| Compound | Space group | Functional | Energy of formation [eV per atom] |
|---|---|---|---|
| Cs2MgPu2Se6 | #12 | r2SCAN+rVV10 | -1.56 |